Calculated properties

At the HSEsol level, Hg4ZnS3Se2 (space group R3m) shows a volume of 25 Å³/atom.